Calculated properties

[r²SCAN] Hf2TiS6 (hafnium titanium sulfide) [C2/m, No. 12], 2D sheet, 2L: CBM depth below vacuum = 5.66 eV